* TaWS2Se2 (P3m1): rVV10 density of states within about 0.2 eV of the Fermi level 0.462 states/eV per atom
* Cu$_{3}$Sn (P6$_{3}$/mmc): HSE06 hybrid DFT (remark: doubtful) density of states within about 0.2 eV of the Fermi level 0.216 states/eV per atom
* Fe2Zn2Ge (P-3m1): DFT-LDA density of states within about 0.2 eV of the Fermi level 0.741 states/eV per atom, spin polarisation near the Fermi level -16.94 %, largest spin moment on one atom 1.800 μB
* AuCuCoSn (P3m1): vdW-DF3-opt1 density of states within about 0.2 eV of the Fermi level 0.624 states/eV per atom, mean Fermi velocity 3.550 10⁵ m/s
* Ag3Ru3MoTa (P-6m2), at the lattice parameters of TaMoRu3Pt3: r2SCAN meta-GGA density of states within about 0.2 eV of the Fermi level 0.762 states/eV per atom
* rutile VO$_{2}$, +2% uniaxial strain along [110]: r2SCAN meta-GGA density of states within about 0.2 eV of the Fermi level 0.461 states/eV per atom, spin polarisation near the Fermi level 100 %, largest spin moment on one atom 0.991 μB, energy relative to the unstrained cell 5.460 meV/atom, uniaxial stress, positive in tension 8.734 GPa
* BaRhSnGe$_{2}$ (I4mm): DFT-LDA density of states within about 0.2 eV of the Fermi level 0.374 states/eV per atom
* BaTiSe3 (P4mm): r2SCAN+D3(BJ) density of states within about 0.2 eV of the Fermi level 0.144 states/eV per atom
* TiAgAl$_{2}$ (P4mm): PBEsol+SOC density of states within about 0.2 eV of the Fermi level 0.510 states/eV per atom, mean Fermi velocity 3.903 10⁵ m/s
* Cu3Au-type Pt$_{3}$Sn, +2% biaxial strain in the (001) plane: MS0 density of states within about 0.2 eV of the Fermi level 0.287 states/eV per atom, mean Fermi velocity 3.539 10⁵ m/s, energy relative to the unstrained cell 11.65 meV/atom, mean in-plane stress, positive in tension 5.082 GPa
* IrNiCuAl (F$\bar{4}$3m): WC density of states within about 0.2 eV of the Fermi level 0.474 states/eV per atom, mean Fermi velocity 4.301 10⁵ m/s
* TiV$_{2}$Ir (F$\bar{4}$3m): vdW-DF-cx density of states within about 0.2 eV of the Fermi level 0.727 states/eV per atom, mean Fermi velocity 3.764 10⁵ m/s
* IrNi$_{5}$ (Cmmm), -2.25% biaxial strain in the (010) plane: BEEF-vdW density of states within about 0.2 eV of the Fermi level 1.521 states/eV per atom, spin polarisation near the Fermi level -44.88 %, largest spin moment on one atom 0.676 μB
* hexagonal VB$_{2}$, +3% shear strain between [0001] and [1-100]: HSE06 hybrid DFT density of states within about 0.2 eV of the Fermi level 0.301 states/eV per atom, mean Fermi velocity 6.219 10⁵ m/s, energy relative to the unstrained cell 5.508 meV/atom, shear stress 7.668 GPa
* ScPt$_{2}$ (I4/mmm): LDA (VWN) density of states within about 0.2 eV of the Fermi level 0.688 states/eV per atom, mean Fermi velocity 3.334 10⁵ m/s
* CaHg$_{2}$ (Imma): DFT (PBEsol) density of states within about 0.2 eV of the Fermi level 0.480 states/eV per atom